Simulation summary

Compound & Symmetry & Theory & Remark & Formation enthalpy [eV per atom] \\
\hline
BaLu$_2$Zr & P$\bar{6}$m2 & GGA-PBE & doubtful: it includes the strain energy of another functional's geometry & 0.25 \\
1T-CrS$_2$ & - & SevenNet-l3i5 (machine-learned potential) & doubtful: it includes the strain energy of another functional's geometry & -0.54 \\
TiMo$_2$SnS$_8$ & C2/m & r²SCAN & - & -0.80 \\
GaAlNSb & Cm & GGA-PBE & - & -0.29 \\